{"formula": "KNa2YCl6", "sg": "R3", "case": "Se_Cl (site 1 of 2), substituted fraction x = 1/18", "xc": "r2SCAN+D3(BJ)-ATM", "net spin magnetic moment per cell [μB]": 1, "largest single-site spin moment (m_max) [μB]": 0.712}
{"formula": "In5AlP5Sb", "sg": "P3m1", "case": "Ge_P (site 2 of 5), substituted fraction x = 1/15", "xc": "r²SCAN", "remark": "doubtful: the moment doesn't fit the electron count, so bands are partly filled on this k-mesh", "net spin magnetic moment per cell [μB]": 0.556, "largest single-site spin moment (m_max) [μB]": 0.048}
{"formula": "6R-TaSe2", "case": "Gd_Ta (site 2 of 2), substituted fraction x = 1/8", "xc": "HSE06+D3(BJ)", "net spin magnetic moment per cell [μB]": 7.84, "largest single-site spin moment (m_max) [μB]": 7.078}
{"formula": "CoB2SnO6", "sg": "R-3", "case": "Bi substituting for Sn, 1 in 4", "xc": "optB88-vdW", "net spin magnetic moment per cell [μB]": 13, "largest single-site spin moment (m_max) [μB]": 2.724}
{"formula": "Na3Ca3AlSb4", "sg": "P6_3mc", "case": "V_Na^{0}, simulation box of 44 atoms", "xc": "MS2", "remark": "doubtful", "net spin magnetic moment per cell [μB]": 0.500, "largest single-site spin moment (m_max) [μB]": 0.020}
{"formula": "Ti2CrCo", "sg": "Fm-3m", "case": "neutral Ti-on-Co antisite, 32-atom cell", "xc": "BEEF-vdW", "net spin magnetic moment per cell [μB]": 0.008, "largest single-site spin moment (m_max) [μB]": 0.001}
{"formula": "Sr4N2HBr", "sg": "R-3m", "case": "C substituting for N, 1 in 8", "xc": "GGA-PBEsol", "net spin magnetic moment per cell [μB]": 1, "largest single-site spin moment (m_max) [μB]": 0.666}
{"formula": "Hf4ZrSe10", "sg": "C2/m", "case": "V_Hf^{0} (site 2 of 2), simulation box of 45 atoms", "xc": "MS1", "remark": "doubtful: the moment doesn't fit the electron count, so bands are partly filled on this k-mesh", "net spin magnetic moment per cell [μB]": 1.035, "largest single-site spin moment (m_max) [μB]": 0.190}
{"formula": "SnSi11", "sg": "Pm", "case": "V_Si^{0} (site 8 of 11), simulation box of 24 atoms", "xc": "HSE", "remark": "doubtful", "net spin magnetic moment per cell [μB]": 0.250, "largest single-site spin moment (m_max) [μB]": 0.037}
{"formula": "CaBi2HfO6", "sg": "R3", "case": "Hg_Bi (site 2 of 2), substituted fraction x = 1/6", "xc": "TASK", "net spin magnetic moment per cell [μB]": 1, "largest single-site spin moment (m_max) [μB]": 0.198}
{"formula": "FrNa2P", "sg": "Pmmn", "case": "V_Fr^{0}, simulation box of 32 atoms", "xc": "r²SCAN", "net spin magnetic moment per cell [μB]": 1, "largest single-site spin moment (m_max) [μB]": 0.141}
{"formula": "MgMnCr4Se8", "sg": "I-4m2", "case": "Ti_Cr, substituted fraction x = 1/8", "xc": "r²SCAN", "net spin magnetic moment per cell [μB]": 32, "largest single-site spin moment (m_max) [μB]": 4.383}
{"formula": "Cd3ZnS3Te", "sg": "P3m1", "case": "Au_Zn, substituted fraction x = 1/4", "xc": "TASK", "remark": "doubtful: the moment doesn't fit the electron count, so bands are partly filled on this k-mesh", "net spin magnetic moment per cell [μB]": 0.556, "largest single-site spin moment (m_max) [μB]": 0.079}
{"formula": "CuSiO3", "sg": "Pmma", "case": "Se substituting for O (2-fold site), 1 in 18", "xc": "optPBE-vdW", "remark": "not the ground state", "net spin magnetic moment per cell [μB]": 5.999, "largest single-site spin moment (m_max) [μB]": 0.641}
{"formula": "Ga4B3As7", "sg": "Cm", "case": "Zn_Ga (site 3 of 4), substituted fraction x = 1/12", "xc": "r²SCAN", "remark": "doubtful", "net spin magnetic moment per cell [μB]": 0.250, "largest single-site spin moment (m_max) [μB]": 0.026}
{"formula": "ZnWO4", "sg": "P2/c", "case": "Ge substituting for W, 1 in 4", "xc": "r²SCAN", "net spin magnetic moment per cell [μB]": 2, "largest single-site spin moment (m_max) [μB]": 0.749}
{"formula": "Y3NbO7", "sg": "C2221", "case": "neutral Nb vacancy, 44-atom cell", "xc": "r²SCAN", "net spin magnetic moment per cell [μB]": 5, "largest single-site spin moment (m_max) [μB]": 0.944}
{"formula": "Mg2SiO4", "sg": "Cmc2_1", "case": "Mn_Si, substituted fraction x = 1/6", "xc": "GGA-PBEsol", "net spin magnetic moment per cell [μB]": 3, "largest single-site spin moment (m_max) [μB]": 2.463}
{"formula": "zircon-type LaVO4", "case": "H_O, x_H = 12.5%", "xc": "TASK", "net spin magnetic moment per cell [μB]": 0.999, "largest single-site spin moment (m_max) [μB]": 1.023}
{"formula": "Sr2MoO5", "sg": "C2/m", "case": "Rb substituting for Sr (6-fold site), 1 in 8", "xc": "GGA-PBEsol", "net spin magnetic moment per cell [μB]": 1, "largest single-site spin moment (m_max) [μB]": 0.383}
{"formula": "ScIn2AlN4", "sg": "R-3m", "case": "V_N^{0} (next to 3 In and 3 Sc), simulation box of 32 atoms", "xc": "vdW-DF", "remark": "doubtful: the moment doesn't fit the electron count, so bands are partly filled on this k-mesh", "net spin magnetic moment per cell [μB]": 0.899, "largest single-site spin moment (m_max) [μB]": 0.174}
{"formula": "Ba3In2O5Cl2", "sg": "I4/mmm", "case": "S_Cl, substituted fraction x = 1/4", "xc": "GGA-PBEsol", "remark": "doubtful: the moment doesn't fit the electron count, so bands are partly filled on this k-mesh", "net spin magnetic moment per cell [μB]": 0.750, "largest single-site spin moment (m_max) [μB]": 0.367}
{"formula": "rock salt ZnO", "sg": "Fm-3m", "case": "V_Zn^{0}, simulation box of 32 atoms", "xc": "r²SCAN", "net spin magnetic moment per cell [μB]": 2, "largest single-site spin moment (m_max) [μB]": 0.130}
{"formula": "CrI3", "sg": "P-31m", "case": "H_i^{0}, simulation box of 24 atoms", "xc": "r2SCAN+rVV10", "net spin magnetic moment per cell [μB]": 19, "largest single-site spin moment (m_max) [μB]": 3.357}
{"formula": "Fr2AgSbCl6", "sg": "Fm-3m", "case": "neutral Cl vacancy, 30-atom cell", "xc": "GGA-PBEsol", "net spin magnetic moment per cell [μB]": 1, "largest single-site spin moment (m_max) [μB]": 0.330}
{"formula": "Cd4MnS5", "sg": "I-4", "case": "I_S (next to 3 Cd and 1 Mn), substituted fraction x = 1/15", "xc": "r²SCAN", "remark": "doubtful: the moment doesn't fit the electron count, so bands are partly filled on this k-mesh", "net spin magnetic moment per cell [μB]": 14.89, "largest single-site spin moment (m_max) [μB]": 4.363}
{"formula": "Cd2HgTe3", "sg": "C2", "case": "vanadium atom occupying a Cd lattice site, x_V = 25%", "xc": "r²SCAN", "remark": "doubtful: the moment doesn't fit the electron count, so bands are partly filled on this k-mesh", "net spin magnetic moment per cell [μB]": 2.755, "largest single-site spin moment (m_max) [μB]": 2.472}
{"formula": "Sn5S8Se2", "sg": "P-3m1", "case": "Br substituting for S (site 3 of 4), 1 in 24", "xc": "r2SCAN+rVV10", "remark": "doubtful: the moment doesn't fit the electron count, so bands are partly filled on this k-mesh", "net spin magnetic moment per cell [μB]": 0.517, "largest single-site spin moment (m_max) [μB]": 0.046}
{"formula": "CaB4O7", "sg": "Pmn2_1", "case": "Sb_Ca, substituted fraction x = 1/4", "xc": "PBEsol+D3", "net spin magnetic moment per cell [μB]": 1, "largest single-site spin moment (m_max) [μB]": 0.641}
{"formula": "MgZn3S4", "sg": "P-43m", "case": "As_S, substituted fraction x = 1/16", "xc": "LDA+U", "net spin magnetic moment per cell [μB]": 1, "largest single-site spin moment (m_max) [μB]": 0.305}
{"formula": "GaAl4B3N8", "sg": "Cm", "case": "neutral Al vacancy (site 4 of 4), 32-atom cell", "xc": "optB86b-vdW", "remark": "doubtful: the moment doesn't fit the electron count, so bands are partly filled on this k-mesh", "net spin magnetic moment per cell [μB]": 1.91, "largest single-site spin moment (m_max) [μB]": 0.521}
{"formula": "LaCoN3", "sg": "C2/m", "case": "V_Co^{0}, simulation box of 30 atoms", "xc": "r2SCAN+rVV10", "net spin magnetic moment per cell [μB]": 1, "largest single-site spin moment (m_max) [μB]": 1.253}